Q: What does optB88-vdW//rev-vdW-DF2 give for Cu(111) with adsorbed CH3C(N)NC(CH)O (remark: the same calculation in rev-vdW-DF2 missed its lab check)?
A: The formation energy (against CH4(g), H2O(g), NH3(g) and H2(g)) is 6.83 eV.

Q: What does rev-vdW-DF2 give for iPr-amd adsorbed on Al-terminated θ-CuAl2(001) (iPr-amd: N,N'-diisopropylacetamidinate) (remark: this method missed its lab check)?
A: The formation energy (against CH4(g), NH3(g) and H2(g)) is 4.77 eV.

Task: estimate the HISS result for O interstitial in low-density amorphous InGaZnO4 (5.53 g/cm³) (site-averaged, E_F at the CBM, relative to ½O2) (remark: a learned potential made the glass; not checked against measurements, and a related check on crystals missed).
Answer: formation energy (charge 0) 0.89 eV and formation energy (charge -2) -2.06 eV

Task: estimate the optB88-vdW//rev-vdW-DF2 result for Ni(CH3N(CH3)CH2CHN(CH3)CH3) adsorbed on Si-terminated NiSi2(111) (remark: the same calculation in rev-vdW-DF2 missed its lab check).
Answer: formation energy (against Ni(s), CH4(g), NH3(g) and H2(g)) 4.13 eV

Task: estimate the optB88-vdW//rev-vdW-DF2 result for NH on F-precovered Rh(111) (13.9 F/nm²) (1.01 nm² surface supercell) (remark: the same calculation in rev-vdW-DF2 missed its lab check on clean surfaces).
Answer: formation energy (against NH3(g) and H2(g)) 1.26 eV and change in adsorption energy from the clean surface (positive if weaker) 1.51 eV

Q: What does HSE06 (relaxed in HSE06) give for interstitial O in amorphous In-Ga-Zn oxide (In:Ga:Zn = 2:1:3) (at a site where it rests at charge 0 as a peroxide ion, with O bonded to In at 2.16 Å, In at 2.25 Å, In at 2.29 Å, and O bonded to Zn at 2.07 Å, Zn at 2.10 Å, Fermi level at the conduction band minimum, against ½O2) (remark: a learned potential made the glass; not checked against measurements, and a related check on crystals missed; one site in one model; includes a lasting rearrangement of the glass)?
A: The formation energy (charge -2) is -0.60 eV.

Q: What does HSE06 (relaxed in HSE06) give for interstitial O in amorphous In-Ga-Zn oxide (In:Ga:Zn = 4:2:3) (at a site where it rests at charge 0 as a peroxide ion, with O bonded to Ga at 1.96 Å, In at 2.19 Å, and O bonded to In at 2.09 Å, Zn at 2.19 Å, In at 2.64 Å, Fermi level at the conduction band minimum, against ½O2) (remark: a learned potential made the glass; not checked against measurements, and a related check on crystals missed; one site in one model; includes a lasting rearrangement of the glass)?
A: The formation energy (charge -1) is 0.18 eV and the formation energy (charge -2) is -0.91 eV.

Task: estimate the r²SCAN+rVV10//rev-vdW-DF2 result for CCHCHCHC(ads) on IrAl(110) with Al/Ir termination (remark: the same calculation in rev-vdW-DF2 missed its lab check).
Answer: formation energy (against CH4(g) and H2(g)) 6.30 eV

Task: estimate the rev-vdW-DF2 result for atomic carbon on the nickel/silicon-terminated (111) face of NiSi precovered with silicon at 7.8 atoms/nm² (1.16 nm² surface supercell) (remark: this method missed its lab check on clean surfaces; the surface itself rearranges).
Answer: formation energy (against CH4(g) and H2(g)) 1.51 eV and change in adsorption energy from the clean surface (positive if weaker) -0.46 eV

Q: What does optB88-vdW//rev-vdW-DF2 give for Mo(321) with adsorbed CH (remark: the same calculation in rev-vdW-DF2 missed its lab check)?
A: The formation energy (against CH4(g) and H2(g)) is 0.47 eV.

Task: estimate the rev-vdW-DF2 result for Mo(PF3)5 adsorbed on Si-terminated t-MoSi2(112) (remark: this method missed its lab check).
Answer: formation energy (against Mo(s), HF(g), PH3(g) and H2(g)) -10.40 eV

Q: What does r²SCAN+rVV10//rev-vdW-DF2 give for cyclo[CH(SiH2)CHCHCHCH] adsorbed on Co/Si-terminated CoSi2(110) (remark: the same calculation in rev-vdW-DF2 missed its lab check)?
A: The formation energy (against SiH4(g), CH4(g) and H2(g)) is 4.62 eV.